Calculated properties

transition-state theory on r2SCAN+rVV10 (no better than guessing on published processes) run on bare W(110) versus amorphous Si3N4 with 4.3 NH2 and 4.3 NH per nm², initial uptake of HfCl4 after the inhibitor HCOOH (100 Pa; a layer with a one-molecule gap in each cell wherever it stays), precursor at 10 Pa (remark: this method missed its lab check on sticking probabilities; first steps on ideal surfaces, not a film's selectivity; one patch of a glass that a learned potential made; the slab has a lower form; this approach missed its lab check on selectivity; uptake on Si3N4 is rough; uptake on W(110) is rough) finished: log10 of the uptake rate on W(110) over that on Si3N4 (150 °C) = 0.0